{"formula": "titanium aluminide", "sg": "P4/mmm", "case": "Ar_i migration, in the fastest direction, within the (001) plane", "xc": "PBEsol + harmonic transition-state theory on rescaled r²SCAN geometries and vibrations", "remark": "not checked against measurements; run without spin, though r2SCAN would give the crystal moments; most of the impurity would be trapped at vacancies, so a measured diffusivity would be lower; reaching this path from the most stable site may cost more", "common logarithm of the diffusion constant in m² s⁻¹ at 100 °C": -24.3, "common logarithm of the diffusion constant in m² s⁻¹ at 400 °C": -16.0, "common logarithm of the diffusion constant in m² s⁻¹ at 800 °C": -12.1, "Arrhenius activation energy E_a of diffusion at 400 °C [eV]": 1.38, "log₁₀[D₀/(m² s⁻¹)] at 400 °C": -5.7}
{"formula": "alpha-quartz silica", "case": "interstitial Na next to Si-site Ge (Na_i–Ge_Si), net spin 0 μB at charge +1 and 1 μB at charge 0, in a metastable form at charge 0", "xc": "HSE", "remark": "one charge is never the lowest (negative U)", "(0/+) level relative to the valence band maximum [eV]": 6.08, "(0/+) level's depth below the conduction band minimum [eV]": 1.74}
{"formula": "B4 zinc oxide", "case": "Zn-site Mg next to Zn-site Al (Mg_Zn–Al_Zn), charge +1, Cs symmetry, local vibrational mode: the 7th highest of 9, in a phonon gap", "xc": "r²SCAN", "remark": "its lab check passed, but had no case like this", "Δω_harm (²⁴Mg → ²⁶Mg at the defect Mg) [cm^-1]": -3.7}
{"formula": "lone Al atom adsorbed on W(110) with both in-plane lattice constants expanded by 3%", "xc": "transition-state theory on RPBE with r²SCAN+rVV10's prefactor", "remark": "not checked against measurements", "Γ_hop per path in the easiest direction at 25 °C [s⁻¹]": 2700, "Γ_hop per path in the easiest direction at 100 °C [s⁻¹]": 190000, "Γ_hop per path in the easiest direction at 250 °C [s⁻¹]": 2.5e+07, "Γ_hop per path in the easiest direction at 400 °C [s⁻¹]": 3.8e+08}
{"formula": "amorphous In-Ga-Zn-O (In:Ga:Zn = 1:3:6)", "case": "Ga atom (bonded to 3 O and 1 H; to 4 O without the defect; 1.70 Å from the defect) at an O vacancy holding two H (charge +2; as one H on metal and a hydroxyl; the missing O was bonded to 2 Ga and 1 Zn; nearest metals Ga at 1.8 Å, Ga at 1.9 Å, Zn at 2.6 Å, Zn at 3.2 Å and Ga at 3.4 Å)", "xc": "r²SCAN", "remark": "such values missed their lab check; a learned potential made the glass", "⁷¹Ga quadrupolar coupling constant C_Q [MHz]": 18.8, "quadrupolar asymmetry": 0.36}
{"formula": "first transition state in the aqueous oxidation of the Si-Ge bond of Si(OH)3-Ge(GeH3)3 (a cluster model of SiGe) by peracetic acid", "case": "3 further explicit waters, etchant at 1 mol/L, multistep oxidation; at this point: Si-O forms and H transfer", "xc": "ωB97M-V/SMD//B3LYP-D4", "Wiberg bond index (WBI) for the Si-Ge bond to the departing group": 0.82, "IAO-derived charge of the silicon center [e]": 1.58, "partial charge on the leaving germanium from intrinsic atomic orbital analysis [e]": -0.24, "Wiberg index of the developing Si···O bond": 0.30}
{"formula": "AlAs", "sg": "F-43m", "case": "As on Al's site at the As core of the perfect 60° dislocation, Burgers vector 1/2⟨110⟩, line along ⟨110⟩, glide plane (111), core structure: glide set, with a 5/7 ring and a single period, one defect per 16.1 Å of line", "xc": "HSE06 on r²SCAN geometries", "remark": "the same calculation in r2SCAN missed its lab check in Si; includes the potential of a charged line, which depends on the cell", "defect–dislocation interaction energy, attraction counted as positive, Fermi energy 0.65 eV above the valence band edge [eV]": 1.14, "defect–dislocation interaction energy, attraction counted as positive, Fermi energy 1.65 eV above the valence band edge [eV]": 0.87}
{"formula": "individual indium atom on otherwise adsorbate-free NiSi(010) (Pnma indexing, smallest lattice constant b)", "xc": "r²SCAN+rVV10", "remark": "probably depends on the cell's size; the thin slab distorts; the surface is metastable, as it has a lower form", "nearest Si neighbor distance in the transition-state geometry of the most favorable hop [Å]": 2.64, "elevation above the unadsorbed surface's outermost atom at the activated state of the easiest hop [Å]": 1.80, "net atomic charge from Bader analysis at the saddle of the easiest hop [e]": 0.37, "Hirshfeld spin moment (absolute value) of the diffusing adatom at the top of the lowest hopping barrier [μB]": 0.00}
{"formula": "monoclinic hafnia", "case": "interstitial Cu next to Hf-site Sc (Cu_i–Sc_Hf), net spin 0 μB at charge +2 and 1 μB at charge +1", "xc": "HSE", "remark": "such values missed their lab check", "reorganisation energy λ for q = +2, starting at the q = +1 equilibrium geometry [eV]": 1.02, "Huang–Rhys factor in charge state +2, starting from the geometry of charge state +1": 21, "effective phonon frequency ħΩ for charge state +2 in the +2/+1 configuration coordinate diagram [meV]": 43, "reorganisation energy λ for q = +1, starting at the q = +2 equilibrium geometry [eV]": 1.13, "Huang–Rhys factor in charge state +1, starting from the geometry of charge state +2": 24, "effective phonon frequency ħΩ for charge state +1 in the +2/+1 configuration coordinate diagram [meV]": 42}
{"formula": "Be at the Cu(111)/β-Si3N4(0001) coincidence interface", "case": "most stable interstitial site, one solute atom per 0.50 nm², matched at 9:1 surface cells, rotated by 0°, Si3N4 strained by -0.3% and -0.3%", "xc": "r²SCAN", "remark": "not checked against measurements; an idealized interface, with no sites tried inside the Si3N4", "E_seg relative to a substitutional site in bulk Cu (negative if bound) [eV]": -0.27}
{"formula": "hydroxyl-covered monoclinic ZrO2(-111) with a bridging OH density of 4.5 × 10¹⁴ cm⁻²", "case": "O atom (bonded to C and Si, and to Zr of the surface) of intact adsorbed SiMe3(OMe), coverage 0.75 per nm²", "xc": "PBEsol ΔSCF on r²SCAN+rVV10 geometries", "remark": "its lab check passed, but had no case like this; a bond of the surface opens", "O 1s binding energy (referenced to the vacuum level of the adsorbate-free surface, calibrated to one measured line) [eV]": 537.57, "O 1s CLS relative to the substrate component [eV]": 2.74}
{"formula": "product complex of the gas-phase silylation Co(acac)2 + SiH2Cl2 → Co(SiHCl2)(acac) + Hacac", "case": "quartet; Hacac: acetylacetone (enol), acac: acetylacetonate", "xc": "PW6B95-D3(BJ)//ωB97X-D3(BJ)", "remark": "not checked against measurements", "relative enthalpy ΔH at 298 K (isolated reactants taken as zero) [kJ/mol]": 58.3}
{"formula": "diffusion of the pair of substitutional S and a vacancy on Sc sites along the Σ5 (310)[001] symmetric tilt grain boundary in L12 Al3Sc", "xc": "RPBE", "remark": "not checked against measurements", "E_seg relative to the same defect in bulk Al3Sc (negative = bound) [eV]": -1.55}
{"formula": "amorphous gallium zinc oxide with an atomic Ga:Zn ratio of 2:1", "case": "O atom (bonded to 2 Ga and 1 Zn; 3.50 Å from the defect) at interstitial H (charge +1; as a hydroxyl; nearest metals Zn at 2.3 Å, Ga at 2.4 Å, Ga at 2.9 Å, Zn at 3.0 Å and Ga at 3.1 Å)", "xc": "r²SCAN", "remark": "not checked against measurements; a learned potential made the glass; includes a lasting rearrangement of the glass; without the cell's charged background, about 0.2 eV higher per unit of positive charge; with the core hole its sign may differ", "initial-state O 1s binding energy relative to the average for oxygen in the defect-free film [eV]": 0.85, "initial-state O 1s core-level binding energy shift relative to the same atom in the defect-free structure [eV]": 0.05}
{"formula": "substitutional La at the Si site near the interface between SiO2 and the polar faces of 4H-SiC", "case": "3.0 Å into the amorphous SiO2 from interface 2, the C face, (000-1), of 4H-SiC against SiO2, at a site bonded to 1 C + 3 O", "xc": "HSE", "remark": "one site in one model", "integrated spin density in charge state +1 [μB]": 0.00, "d(La–O), shortest bond of the La atom, q = +1 [Å]": 2.079, "IAO charge of the La atom, charge state +1 [e]": 1.32}
{"formula": "gaseous SnMe3Br", "case": "name: bromotrimethyltin", "xc": "G0W0@ωB97X-D3(BJ)//ωB97X-D3(BJ)", "remark": "not checked against measurements", "ionization energy of occupied level 2, counted from the highest, degenerate levels grouped [eV]": 11.0, "ionization energy of occupied level 3, counted from the highest, degenerate levels grouped [eV]": 11.1, "ionization energy of occupied level 4, counted from the highest, degenerate levels grouped [eV]": 14.2, "ionization energy of occupied level 5, counted from the highest, degenerate levels grouped [eV]": 14.5, "ionization energy of occupied level 6, counted from the highest, degenerate levels grouped [eV]": 15.5, "ionization energy of occupied level 7, counted from the highest, degenerate levels grouped [eV]": 22.3}